selenium oxydibromide [P-1, no. 2] / r2SCAN meta-GGA / total magnetic moment per atom: 0.00 μ_B/atom